First-principles data

With DFT (r2SCAN), we obtain for the P_Ge–Hf_Ge center in alpha-quartz germanium dioxide (charge +1, atom: O with 1 P at 1.52 Å and 1 Hf at 2.01 Å, 1.5 Å from the defect) a Bader charge of O (ground state) of -1.46 e and a change in the Bader charge of O (from the perfect crystal) of -0.20 e.
Calculations on the band of the Si-N stretch of NH2 bonded to Si (2 modes per cell) at the reacting site before the step N-H* + SiMe3(NMe2) → N-SiMe3* + HNMe2 on β-Si3N4(10-10) with 4.5 NH2/nm² and 4.5 NH/nm² (1.3 nm² per periodic cell) with HSE06-D3(BJ) (remark: such values missed their lab check in r2SCAN+rVV10) yield a harmonic wavenumber (intensity-weighted mean) of 850 cm-1.
Calculations on the reaction O-H* + O-GaEt2* → (O)2GaEt* + C2H6 (later ligand exchange; following O-H* + GaEt3 → O-GaEt2* + C2H6; the grafted Ga is bonded to two O of the surface) on amorphous InGaZnO4 with 6.9 OH/nm² (in-plane supercell area 1.16 nm²) with ωB97M-V//r2SCAN+rVV10 (remark: not checked against measurements; includes a rearrangement after desorption; one patch of a glass that a learned potential made) yield a desorption energy of the gaseous product of -0.80 eV.
Calculations on H interstitial in amorphous Ga-Zn-O (Ga:Zn = 2:1) (number of atoms: 168, sample index: 7, Fermi level: CBM, reference: ½H2) with hybrid DFT (HSE06) (remark: a learned potential made the glass; the activation energy is too high, to judge by measurements) yield a lowest formation energy plus long-range migration barrier (charge +1) of 0.69 eV.
With HSE06 on r2SCAN geometries, we obtain for a Ga atom (bonded to 4 O at 1.78 to 1.93 Å) in amorphous form of Ga2O3 (undefected host, quenched structure no. 7) (remark: such values missed their lab check; a learned potential made the glass) a quadrupole coupling C_Q of ⁷¹Ga of 25.8 MHz.
Calculations on B at a vacancy trap on the Si sublattice of titanium disilicide (TiSi2) [Cmcm] (energetically most favorable Si site, B adjacent to 2 Si and 6 Ti, including the cost of creating the vacancy, B2H6 as B source with H2 as by-product, elemental Si reference) with DFT (r2SCAN) (remark: not checked against measurements) yield a solution energy (without zero-point energy) of 0.45 eV and a solution energy (with zero-point energy) of 0.09 eV.
Calculations on Zn at the Σ9 (221)[1-10] symmetric tilt grain boundary in fcc Rh (substituting for Rh, 1.15 solute atoms per nm²) with r2SCAN + Landauer transport (remark: this method missed its lab check on pure metals' clean boundaries; may not be converged) yield a specific resistance added to the clean boundary's of 0.045 fΩ m², a specific resistance of 0.449 fΩ m², a mean electron reflection probability of 50.4 % and a Landauer conductance per area of 1.121 ×10¹⁵ S/m².
Calculations on the Mo_Ti defect in tetragonal strontium titanate (charge +2, atom: Ti with 6 O at 1.93 to 1.98 Å, 5.5 Å from the defect) with HSE06 ΔSCF on r2SCAN geometries (remark: such values missed their lab check, which had only other elements) yield a core-level Ti 2p binding-energy shift (relative to the perfect crystal) of 0.06 eV.